First-principles data

[HSE06@PBE] ordered Sn0.5Si0.5O2 (P2_1): calculated band gap = 4.28 eV
[WC] KRbPd3Te4 (Fdd2): calculated band gap = 0.41 eV
[PBEsol] WO3 (Pm-3m): calculated band gap = 0.55 eV [experiment: WO3 (P21/c): band gap 2.75 eV (crystalline)]
[PBE+rVV10L] RbYCdAs2 (Cmc2_1), (010) facet, d_slab = 7.5 Å: calculated band gap = 0.36 eV
[PBE] NbSiC2 (P63mc), (10-10) surface, 13.7 Å film: calculated band gap = 0.00 eV
[rSCAN] HfSbCl (P3m1): calculated band gap = 0.00 eV
[HSE06@PBE] gallium monoarsenide, (110) facet, d_slab = 12.2 Å: calculated band gap = 1.45 eV [experiment: bulk GaAs (zincblende, F-43m): band gap 1.43 eV]
[HSE06@PBE] wurtzite AlSb (P63mc): calculated band gap = 1.59 eV [experiment: AlSb (phase not stated): band gap 1.6 eV (indirect, approximate absorption edge, optical absorption)]